DFT results

formula & space group & case & method & V_C formation energy (RPA-corrected) [eV] \\
\hline
rock salt hafnium carbide & Fm$\bar{3}$m, cubic & neutral C vacancy defect (VC) & r2SCAN with the RPA's correction & 1.52 \\